First-principles data

We ran r2SCAN+rVV10 on a shorted capacitor of polar (Pca21) Hf0.5Zr0.5O2 (001) between Ti-ended TiN(111) electrodes (8 cation planes thick, ordered alloy, rock-salt TiN strained to fit the film, abrupt single-domain model, polarization counted from cubic fluorite, with W in place of all the outermost cations and 1 O added for each outermost cation at its top interface, polarized toward the top interface, at the interface that the polarization points away from) (remark: not checked against measurements) and found that its areal density of O(film)–Ti(electrode) contacts is 22.7 per nm², its min. contact length (film O to electrode Ti) is 2.07 Å, its average O–Ti contact length (O in the film, Ti in the electrode) is 2.15 Å, its areal density of Zr(film)–Ti(electrode) contacts is 13.9 per nm², its min. contact length (film Zr to electrode Ti) is 2.96 Å and its average Zr–Ti contact length (Zr in the film, Ti in the electrode) is 3.49 Å.